First-principles data

compound, space group, theory, remark, result
monoclinic Ca2GaSbO6, "C2/m, monoclinic", r2SCAN, without LO-TO splitting, maximum zone-center phonon frequency (no LO-TO splitting) 775 cm⁻¹
trigonal In2Ga5AlP8, "P3m1, trigonal", optB88-vdW, -, electron effective mass m* 0.16 mₑ